Calculated properties

hafnium oxide, primary knock-on hafnium atom, baddeleyite, monoclinic angle β = 99°, a < b < c, 7 O nearest neighbours, 192-atom box at 0 K, PKA kicked along [-0.6 -0.44 1], 25° off the direction to a bonded neighbour, path passing 0.9 Å from the O atom 2.0 Å in front, single trajectory with a 17.2 eV PKA / r2SCAN molecular dynamics (remark: may be off, as a trajectory didn't conserve energy well) / PKA displacement at t = 94.81 fs: 1.49 Å / PKA displacement at t = 139.81 fs: 1.07 Å / PKA displacement at t = 207.31 fs: 0.18 Å / PKA displacement at t = 308.55 fs: 0.25 Å / PKA displacement at t = 462.3 fs: 0.40 Å
cubic yttrium oxide (#206), N$_{O}$–Si$_{Y}$ pair, charge +3, spin 1/2, on the Y site with 6 O at a mean 2.28 Å, about C1 symmetry, nucleus: Si with 3 O at 1.64 to 1.66 Å and 1 N at 1.81 Å, part of the defect, 1.81 Å from the atom with the most spin / hybrid DFT (HSE06) (remark: the isotropic part lacks core polarization) / eigenvalue of A(²⁹Si) closest to zero: 26.7 MHz / intermediate-magnitude principal value of the ²⁹Si hyperfine tensor: 26.8 MHz / ²⁹Si A-tensor eigenvalue of greatest magnitude: 28.0 MHz
gallium arsenide, O$_{As}$–S$_{As}$ pair, charge +1, spin 1/2, about Cs symmetry, nucleus: S with 4 Ga at 2.44 to 2.50 Å, part of the defect, 2.5 Å from the atom with the most spin / hybrid DFT (HSE06) (remark: this charge is never the stable one; the isotropic part lacks core polarization) / isotropic ³³S hyperfine constant: 25.7 MHz / anisotropic ³³S hyperfine parameter b (A∥ = a + 2b): 4.85 MHz
atomic F on the Si-terminated C49-TiSi2(021) surface, axes a < c < b, 1.2 F atoms/nm², most stable site / rev-vdW-DF2 (remark: the real surface would probably be partly covered by its own adatoms) / lowest of the three vibrational frequencies of F (host atoms fixed): 154 cm^-1 / frequency ν of the second stiffest of the three localized F modes with the host held fixed: 165 cm^-1 / highest of three vibrational eigenfrequencies with only the F atom free to move: 483 cm^-1
fluorinated monoclinic ZrO2(-111), with 18.0 F per nm², etch step *ZrF4 + HCl(g) → *ZrF4-Cl + H (on 1 O), where Cl is shared with Zr (HCl splitting its H-Cl bond), at a site with one Zr that starts bonded to O at 1.97, O at 1.99, O at 2.24, F at 2.02, F at 2.07, F at 2.16 and F at 2.36 Å, 1.33 nm² cell / r2SCAN+rVV10 (remark: the product is barely a minimum; the surface is metastable, as it has a lower form) / zero-point term in the energy of reaction, referenced to the separated reactants: 0.16 eV
amorphous Al$_{2}$O$_{3}$ surface with F at an areal density of 7.2 atoms/nm², surface O atom (bonded to 3 Al; 2.4 Å below the adsorbate-free surface's top heavy atom) beside intact adsorbed MgCp2, surface coverage 0.90 nm⁻² / PBEsol ΔSCF on r2SCAN+rVV10 geometries (remark: its lab check passed, but had no case like this; one small patch, and a learned potential made the glass; the surface is metastable, as it has a lower form; partly dissociated, with a bond stretched by over 18%; a bond of the surface opens) / O 1s binding energy (referenced to the vacuum level of the adsorbate-free surface, calibrated to one measured line): 537.70 eV / O 1s relative binding energy (substrate line set to zero): -0.04 eV
reaction Ru(dmbd)(CO)3* → Ru(dmbd)(CO)2* + CO* on Al-terminated RuAl(100) precovered with 1.2 dmbd per nm², 1.61 nm² cell, dmbd: 2,3-dimethylbutadiene / optB88-vdW//rev-vdW-DF2 (remark: the same calculation in rev-vdW-DF2 missed its lab check on clean surfaces' barriers; the barrier may be far too high, as the path may not begin at the reactant's lowest pose; the saddle has no imaginary mode on a rigid slab) / energy barrier for the surface reaction from the adsorbed initial state: 1.00 eV
2×2-reconstructed GaN(0001) with N adatoms and H termination outside the reaction site, reaction OH* + H* → H2O(g) (recombinative desorption) at an adatom and the nearest rest atom (N-H and Ga-OH), 1.05 nm² simulation cell / transition-state theory on HSE06-D3(BJ)//r2SCAN+rVV10 (remark: r2SCAN+rVV10 missed its lab check on barriers; the products lie above the transition state; the saddle may be that of another motion) / log k (base 10, s⁻¹), 700 °C: -0.9 / log k (base 10, s⁻¹), 900 °C: 1.5 / log k (base 10, s⁻¹), 1100 °C: 3.2